We ran r2SCAN+rVV10 on the ligand transfer O* + BF3 → O-BF2* + F*, which hands F to a top In atom (originally bonded to 5 O) on clean In2O3(111) surface of the bixbyite phase (1.78 nm^2 surface supercell) (remark: the ligand ends on another atom) and found that its F-In distance in the product between the atoms that were meant to bond is 3.65 Å and its length of the new B-O bond in the product is 1.35 Å.